First-principles data

Within rev-vdW-DF2, CuI on η2-CuAl(001), Al/Cu termination, axes chosen so that b < c < a is found to have a shortest Cu_ads–Cu_surf distance of 2.46 Å, a shortest Cu-Al distance (adsorbate Cu, surface Al) of 2.48 Å, a shortest I-Al distance (adsorbate I, surface Al) of 2.79 Å and an adsorbate Cu–I bond length of 2.51 Å.